Calculated properties

hybrid DFT (HSE06) predicts that Zn3PtGa4 in P4/mmm has a calculated E_g of 0.00 eV.
HSEsol gives NiB2 in P63/mmc, #194 a calculated E_g of 0.00 eV.